Simulation summary

Within r2SCAN+rVV10, the etch step (*Si)2(*SiH)SiF + HF(g) → (*Si)2SiF2 + *SiH2 (HF breaking the Si-Si dimer bond; doped with As; As in place of a subsurface Si, two bonds from the site) on Si(100)-2×1 with the dangling bond of every dimer atom saturated by one H (simulation cell of 1.18 nm²) (remark: a state is metallic, and so sensitive to the k-mesh) is found to have a Si-F distance at the transition state (a bond that the reaction forms) of 2.00 Å, a Si-H distance at the transition state (a bond that the reaction forms) of 2.01 Å, a scissile F–H bond length in the transition structure of 1.03 angstrom, a scissile Si–Si bond length in the transition-state geometry of 2.90 angstrom and a lower-bound value of the transition structure's imaginary frequency of 385 cm^-1. a free-standing (111) film of 5 cation layers cut from polar orthorhombic (Pca21) Hf0.5Zr0.5O2 (polar axis c, Hf and Zr in alternate planes, with 1 × (O replaced by N on the positive face and H⁺ added on the negative face) per 45 Å² cell) was studied in r2SCAN on r2SCAN+rVV10 geometries (remark: not checked against measurements; sensitive to the arrangement of H), where its vacuum level offset ΔE$_{vac}$ (positive polar face minus negative polar face) equals 0.71 eV. Within r2SCAN with semicore states, an O atom (bonded to 3 Ga at 1.83 to 1.95 Å) in amorphous-phase Ga$_{2}$O$_{3}$ (quenched, defect-free, sample ID 4) (remark: such values missed their lab check; a learned potential made the glass) is found to have a ¹⁷O C_Q of 6.90 MHz. Within PBE0-D3(BJ)//ωB97X-D3(BJ), the gas-phase dissociative ionization e⁻ + MoOCl(NEtMe) → MoOCl + NEtMe⁺ (rearranged) + 2 e⁻ (remark: not checked against measurements; a ground state's spin is unsure) is found to have a reaction threshold energy from thermochemistry at 0 K of 8.57 eV.